compound & symmetry & functional & result \\
\hline
CsRb2TlCl4 & P2/m & r2SCAN+rVV10 & average self-force constant of Cs 38 N/m; average self-force constant of Rb 33 N/m; average self-force constant of Tl 20 N/m; average self-force constant of Cl 29 N/m \\
barium indium selenide (BaIn$_{2}$Se$_{4}$) & No. 97 & r2SCAN+rVV10 & average self-force constant of Ba 54 N/m; average self-force constant of In 146 N/m; average self-force constant of Se 99 N/m \\
zinc aluminum chromium oxide (ZnAlCrO$_{4}$) & No. 74 & r2SCAN+U & average self-force constant of Zn 181 N/m; average self-force constant of Al 310 N/m; average self-force constant of Cr 415 N/m; average self-force constant of O 264 N/m \\
silver nickel palladium oxide (Ag$_{2}$NiPdO$_{4}$) & No. 10 & r2SCAN+U & average self-force constant of Ag 136 N/m; average self-force constant of Ni 218 N/m; average self-force constant of Pd 582 N/m; average self-force constant of O 223 N/m \\
GaCrSbO$_{6}$ & No. 102 & r2SCAN+U & average self-force constant of Ga 252 N/m; average self-force constant of Cr 411 N/m; average self-force constant of Sb 531 N/m; average self-force constant of O 247 N/m \\
K$_{6}$Si$_{2}$O$_{7}$ & No. 14 & r²SCAN & average self-force constant of K 49 N/m; average self-force constant of Si 716 N/m; average self-force constant of O 249 N/m \\
YCu$_{4}$Al$_{8}$ intermetallic & No. 139 & r²SCAN & average self-force constant of Y 129 N/m; average self-force constant of Cu 97 N/m; average self-force constant of Al 118 N/m \\
silver gold aluminum fluoride (Ag$_{2}$AuAlF$_{6}$) & No. 12 & r²SCAN & average self-force constant of Ag 77 N/m; average self-force constant of Au 204 N/m; average self-force constant of Al 362 N/m; average self-force constant of F 133 N/m \\
C$_{10}$H$_{12}$Br$_{2}$CuN$_{4}$O$_{2}$ & No. 2 & r2SCAN+rVV10 & average self-force constant of Cu 150 N/m; average self-force constant of C 820 N/m; average self-force constant of O 491 N/m; average self-force constant of N 630 N/m; average self-force constant of H 232 N/m; average self-force constant of Br 59 N/m \\
Na2Sb2(C2O4)F6 & C2/c & r²SCAN & average self-force constant of Na 60 N/m; average self-force constant of Sb 315 N/m; average self-force constant of C 849 N/m; average self-force constant of O 407 N/m; average self-force constant of F 120 N/m \\
C14 FeBe$_{2}$ & - & r²SCAN & average self-force constant of Fe 193 N/m; average self-force constant of Be 173 N/m \\
zinc molybdenum oxide (Zn$_{3}$Mo$_{2}$O$_{9}$) & No. 11 & r²SCAN & average self-force constant of Zn 158 N/m; average self-force constant of Mo 976 N/m; average self-force constant of O 256 N/m \\
Ag$_{3}$PO$_{4}$ & No. 161 & r²SCAN & average self-force constant of Ag 67 N/m; average self-force constant of P 885 N/m; average self-force constant of O 289 N/m \\
GaAl3N4 & Pm & r²SCAN & average self-force constant of Ga 317 N/m; average self-force constant of Al 347 N/m; average self-force constant of N 338 N/m \\
barium bismuth iron sulfide (Ba$_{2}$BiFeS$_{5}$) & No. 62 & r2SCAN+rVV10 & average self-force constant of Ba 64 N/m; average self-force constant of Bi 115 N/m; average self-force constant of Fe 204 N/m; average self-force constant of S 97 N/m \\
strontium holmium rhodium oxide (Sr$_{3}$HoRhO$_{6}$) & No. 167 & r²SCAN & average self-force constant of Sr 119 N/m; average self-force constant of Ho 301 N/m; average self-force constant of Rh 493 N/m; average self-force constant of O 159 N/m \\
Ni3P & Cmcm & r²SCAN & average self-force constant of Ni 158 N/m; average self-force constant of P 236 N/m \\
Ti$_{8}$GeSi$_{7}$ & No. 2 & r²SCAN & average self-force constant of Ti 187 N/m; average self-force constant of Ge 203 N/m; average self-force constant of Si 207 N/m \\
colusite Cu$_{13}$Ge$_{3}$WS$_{16}$ & - & r²SCAN & average self-force constant of Cu 76 N/m; average self-force constant of Ge 224 N/m; average self-force constant of W 417 N/m; average self-force constant of S 164 N/m \\
calcium tin oxide (Ca$_{2}$Sn$_{3}$O$_{8}$) & No. 186 & r²SCAN & average self-force constant of Ca 154 N/m; average self-force constant of Sn 406 N/m; average self-force constant of O 198 N/m \\
rhodium silicide (Rh$_{2}$Si) & No. 62 & r²SCAN & average self-force constant of Rh 197 N/m; average self-force constant of Si 159 N/m \\
lanthanum palladium germanide (LaPd$_{2}$Ge$_{2}$) & No. 139 & r²SCAN & average self-force constant of La 85 N/m; average self-force constant of Pd 80 N/m; average self-force constant of Ge 122 N/m \\
lanthanum nickel phosphide (LaNi$_{2}$P$_{2}$) & No. 139 & r²SCAN & average self-force constant of La 107 N/m; average self-force constant of Ni 108 N/m; average self-force constant of P 144 N/m \\
barium lanthanum silver sulfide (Ba$_{2}$LaAg$_{5}$S$_{6}$) & No. 12 & r²SCAN & average self-force constant of Ag 54 N/m; average self-force constant of Ba 63 N/m; average self-force constant of La 120 N/m; average self-force constant of S 88 N/m \\
Sr(OH)$_{2}$ & No. 62 & r²SCAN & average self-force constant of Sr 128 N/m; average self-force constant of O 324 N/m; average self-force constant of H 273 N/m \\
FeTi$_{2}$O$_{2}$(PO$_{4}$)$_{2}$ & No. 14 & r2SCAN+U & average self-force constant of Fe 171 N/m; average self-force constant of Ti 410 N/m; average self-force constant of P 987 N/m; average self-force constant of O 325 N/m \\
Hg2GeSiAs4 & I-4 & r2SCAN+rVV10 & average self-force constant of Hg 78 N/m; average self-force constant of Ge 174 N/m; average self-force constant of Si 193 N/m; average self-force constant of As 161 N/m \\
LaSiBO$_{5}$ stillwellite & No. 144 & r²SCAN & average self-force constant of La 183 N/m; average self-force constant of Si 746 N/m; average self-force constant of B 493 N/m; average self-force constant of O 336 N/m \\
Si$_{2}$Se$_{3}$S & No. 8 & r2SCAN+rVV10 & average self-force constant of Si 273 N/m; average self-force constant of Se 151 N/m; average self-force constant of S 173 N/m \\
La2MgIrO6 & P21/c & r²SCAN & average self-force constant of La 157 N/m; average self-force constant of Mg 179 N/m; average self-force constant of Ir 614 N/m; average self-force constant of O 173 N/m \\
Zn(N$_{3}$)$_{2}$ & No. 14 & r2SCAN+rVV10 & average self-force constant of Zn 164 N/m; average self-force constant of N 723 N/m \\
MgFe2SnO6 & R3 & r2SCAN+U & average self-force constant of Mg 157 N/m; average self-force constant of Fe 250 N/m; average self-force constant of Sn 422 N/m; average self-force constant of O 208 N/m \\